PuOs₂Si₂ (100) surface (I4/mmm), 8.2 Å film by DFT-LDA -> density of states within about 0.2 eV of the Fermi energy 2.213 states/eV per atom, DOS spin polarization near E_F 69.99 %, largest atomic spin magnetic moment 4.885 μ_B